Calculated properties

Formula & Symmetry & Case & Functional & Result & experiment \\
\hline
CaNiO$_{2}$ & R$\bar{3}$m & - & harmonic phonons (r2SCAN, with PBEsol+U's Born charges) & r2SCAN-calculated lowest optical vibrational frequency at Γ (minus sign for imaginary modes) 186 cm^-1; r2SCAN wavenumber of the highest optical mode at Γ excluding the non-analytical term 516 cm^-1; lowest r2SCAN phonon frequency at zone-boundary points q = G/2 (negative if imaginary) 123 cm^-1; softest unstable phonon frequency calculated with the r2SCAN functional (negative, or 0 if there is none) 0 cm^-1; r²SCAN maximum phonon frequency ω$_{max}$ 581 cm^-1; phonon DOS centroid (r2SCAN) 314 cm^-1 & - \\
gallium nitride (GaN) & P4$_{2}$/mnm & - & G0W0 with spin-orbit coupling & theoretical energy band gap 3.48 eV & GaN (wurtzite, P63mc): band gap 3.4 eV (at Γ) \\
CdSnAs2 & I-42d & temperature: 300, grain: 50, mass of: Sn, mass: 72.6 & Boltzmann equation in PET-MAD, on a structure that the potential relaxed and DFT didn't, with Sn's mass set to 72.6 & orientationally averaged κ$_{ph}$ at room temperature from the BTE with a machine-learned force field and an artificial mass for one element 8.96 W m⁻¹ K⁻¹; κ$_{L}$ along the highest-κ$_{L}$ direction with one element's mass modified (BTE, MLIP, 300 K) 9.07 W m⁻¹ K⁻¹; lattice thermal conductivity along the least conductive direction at room temperature (BTE, machine-learned potential, atomic mass of one element changed) 8.90 W m⁻¹ K⁻¹; κ$_{L}$,max/κ$_{L}$,min at room temperature with the mass of one element altered (MLIP, BTE) 1.02; average isotopically pure lattice thermal conductivity at room temperature (BTE, machine-learning potential, atomic mass of one element changed) 9.03 W m⁻¹ K⁻¹; mean relative phonon linewidth at room temperature (BTE, machine-learning potential, one element's mass changed) 1.46 % & - \\
Tm$_{5}$Mg$_{2}$S$_{8}$ & Immm & - & r2SCAN & transparency bandwidth above the lowest plasmon energy 0.00 eV; bandwidth of hyperbolic dispersion 0.06 eV; C* value in CIELAB colour space 19; color coordinate L* 38; a* (+ red, − green) 19; yellowness (b*) 2 & - \\